Computed values

At the HSE06 level, Bi replacing Hf (BiHf) in monoclinic hafnium dioxide (lowest-energy structure taken separately for each charge) (remark: not checked against measurements) shows a defect relaxation volume in charge state -1 at EF = E_VBM of 12.1 Å3, a relaxation volume ΔV_rel of the -1 charge state, Fermi energy at the conduction band edge of 12.0 Å3, a biaxial strain coefficient of the formation energy ((001) plane, tensile strain positive) in charge state -1, Fermi energy at the valence-band maximum of -228 meV/% and a strain coefficient of the formation energy for uniaxial stress along [100], tension positive, charge state q = -1, EF = VBM of -106 meV/%.

According to HSE06, Te replacing O (TeO) in β-gallia (lowest-energy structure taken separately for each charge) (remark: not checked against measurements) has a defect relaxation volume in charge state +2 at EF = E_VBM of 18.6 Å3, a relaxation volume ΔV_rel of the +2 charge state, Fermi energy at the conduction band edge of 33.5 Å3, a biaxial strain coefficient of the formation energy ((001) plane, tensile strain positive) in charge state +2, Fermi energy at the valence-band maximum of -185 meV/% and a strain coefficient of the formation energy for uniaxial stress along [100], tension positive, charge state q = +2, EF = VBM of -16 meV/%.

At the DD-r²SCAN level, F on O's site next to a vacancy of O in cubic Sc2O3 (space group Ia-3) (in its lowest form at each charge) (remark: not checked against measurements) shows a defect relaxation volume in charge state +1 at EF = E_VBM of 1.0 Å3, a relaxation volume ΔV_rel of the +1 charge state, Fermi energy at the conduction band edge of 2.3 Å3, a (dE_f/dε_∥)_min over orientations, (001) biaxial strain, tension positive, q = +1, EF = E_VBM of -24 meV/%, an upper bound over defect orientations of the formation energy change per unit tensile biaxial strain in the (001) plane, charge +1, Fermi level at VBM of 4 meV/%, a dE_f/dε for uniaxial stress ∥ [110] (ε > 0 in tension, q = +1, EF = E_VBM, min. over orientations) of -20 meV/% and a maximum strain derivative of the defect formation energy over orientations, uniaxial tension along [110], charge state +1, Fermi level at the VBM of 5 meV/%.

According to RPBE, a substitutional W dopant (WIr) in face-centered cubic iridium (remark: the same calculation in PBEsol missed its lab check) has a V_rel of 1.3 Å3, a strain derivative of the formation energy under tensile biaxial strain in the (111) plane of -42 meV/% and a strain coefficient of the formation energy for uniaxial stress along [100], tension positive of -12 meV/%.

According to PBEsol, a Sn-vacancy complex (VW–SnW) in alpha-wolfram (lowest-energy state along the hop path) (remark: this method missed its lab check) has a V_rel of -2.2 Å3.

According to r²SCAN (VASP), N_As at the (110) APB in gallium(III) arsenide (GaAs) (space group F-43m) (laterally displaced from the ideal structure, net charge 0 e (e > 0)) has a ΔV_rel at a site remote from the fault plane of -28.6 Å3.

At the r²SCAN level, interstitial N in RhAl (space group Pm-3m) (most stable site, N next to 2 Rh and 4 Al) (remark: rough, from a coarse k-mesh) shows a V_rel of 10.4 Å3.

At the HSE06 level, Zn on Si's site in 3C-SiC (space group F-43m) (in its lowest form at each charge) (remark: not checked against measurements) shows a defect relaxation volume in charge state -2 at EF = E_VBM of 6.0 Å3, a relaxation volume ΔV_rel of the -2 charge state, Fermi energy at the conduction band edge of 6.8 Å3, a biaxial strain coefficient of the formation energy ((001) plane, tensile strain positive) in charge state -2, Fermi energy at the valence-band maximum of -115 meV/% and a strain coefficient of the formation energy for uniaxial stress along [110], tension positive, charge state q = -2, EF = VBM of -61 meV/%.